{"formula": "BaAlGa3O7", "sg": "P6_3, no. 173", "xc": "HSE06", "shear modulus (Hill average) [GPa]": 76.87, "Young's modulus (Hill average) [GPa]": 197.4, "energy of mixing from BaGa4O7 and BaAl4O7 in the P63/m structure [meV/atom]": -6.313, "Poisson's ratio (Hill average)": 0.284, "longitudinal speed of sound in a polycrystal [km/s]": 6.863, "transverse speed of sound in a polycrystal [km/s]": 3.769}